Simulation summary

Calculations on ordered W0.625Mo0.375 (space group P2) (at 12 GPa) with DFT-r2SCAN yield a V/N of 15.3 Å³/atom.

With DFT-PBEsol, we obtain for ordered CuTlS0.5Se1.5 (space group C2) (remark: doubtful) a density of states within about 0.2 eV of the Fermi energy of 0.091 states/eV per atom.

Calculations on Zr2S3Se (space group Cm) with PBE+D3(BJ) yield a V/N of 22.2 Å³/atom.

With GFN1-xTB (tight binding), we obtain for ordered Al0.75In0.25As (space group P-43m) a V/N of 22.6 Å³/atom.